Compound; Symmetry; Case; Theory; Result
Gd3Tl7; Cmmm; -; r²SCAN, with independent particles; "extinction coefficient κ of the film at a wavelength of 193 nm 1.91; 193 nm refractive index (RI) of the film 0.81; thickness for OD 3 at 193 nm 60 nm"
PrAgAl2; R-3m; (01-15) surface; r2SCAN meta-GGA; surface energy σ 1.2 J/m2
Y3Cu2; P4/mbm; spin-orbit: if heavy; anisotropic Eliashberg theory in r²SCAN; r2SCAN superconducting critical temperature from the anisotropic Eliashberg equations with any spin–orbit coupling (SOC) correction applied 1.1 K
PdSnS; P2_13; -; PBEsol, with HSE06's band energies; "acoustic phonon contribution to electron resistivity (to the nearest 5%) 10 %; momentum relaxation time τm of electrons 38 fs; μn from full matrix elements, maximum over axes 63 cm2/V·s; magnitude of the thermoelectric power α for electron doping of 10¹⁸ cm⁻³ within that model 570 μV/K; electron density-of-states effective mass (HSE06) 2.80 m_e; p-type Seebeck coefficient magnitude predicted by that model for 10¹⁸ carriers/cm³ 480 μV/K"